Calculated properties

Calculations on an atomically thin sheet of NbMoS$_3$Se (+0.75% uniaxial strain along a shortest lattice vector) with MACE-MPA-0 (machine-learned potential) yield a strain energy of 0.486 meV per atom and a 2D uniaxial stress σ (positive in tension) of 0.674 N/m.
With GFN1-xTB (tight binding), we obtain for Pb$_2$SeTe [P4mm] (+0.5% uniaxial strain along [001]) a strain energy of 0.097 meV per atom and a uniaxial stress (tension positive) of 0.214 GPa.